1. Ca₆NiSb₂ (P6̄2m): PBEsol formation enthalpy -0.59 eV per atom
2. FrTl₃I₄ (Cmmm), Tl_{I}⁰ (next to 1 Fr and 5 Tl), 32-atom cell, from the pure elements: PBEsol defect formation energy 3.56 eV